Calculated properties

formula  symmetry  system  method  remark  substitutional energy [eV]
Zr6N  C2/m, no. 12  carbon-on-nitrogen substitution (CN), substituted fraction x = 1/4  HSE06  -  2.10
Sc2GaAl3N6  P4mm, no. 99  titanium-on-scandium substitution (TiSc) (site 1 of 2), substituted fraction x = 1/8  HSE06  doubtful: it includes the strain energy of another functional's geometry  0.63
Zr5Te6  P-3m1, no. 164  ruthenium-on-zirconium substitution (RuZr) (site 1 of 4), substituted fraction x = 1/15  optB86b-vdW  doubtful: it includes the strain energy of another functional's geometry  3.46
Mg3La2Zn3  R3m, no. 160  nickel-on-zinc substitution (NiZn) (site 1 of 3), substituted fraction x = 1/12  BEEF-vdW  doubtful: it includes the strain energy of another functional's geometry  0.23
HfTiV2Ge2  I4mm, no. 107  niobium-on-vanadium substitution (Nb_V), substituted fraction x = 1/10  r2SCAN  -  0.07
WPt  Amm2, no. 38  cobalt-on-platinum substitution (CoPt) (next to 4 Pt and 8 W), substituted fraction x = 1/18  BEEF-vdW  doubtful: it includes the strain energy of another functional's geometry  0.73
stannite Cu2HgGeS4  I-42m  Br substituting for S, 1 in 16  r2SCAN  -  1.01
MgZn2Te3  P21  Au substituting for Zn (site 1 of 2), 1 in 8  HSE06  doubtful: it includes the strain energy of another functional's geometry  1.90